amorphous InGaZnO4 (cooled at 3 K/ps), Zn atom (bonded to 5 O; to 4 O without the defect; 3.60 Å from the defect) at an O vacancy (charge +2; the missing O was bonded to 1 In, 1 Ga and 2 Zn; nearest metals Zn at 2.1 Å, Zn at 2.2 Å, Ga at 2.2 Å, In at 2.3 Å and Ga at 2.9 Å) by LAK on r²SCAN geometries (remark: such values missed their lab check; a learned potential made the glass) → ⁶⁷Zn quadrupole coupling constant (C_Q) -23.1 MHz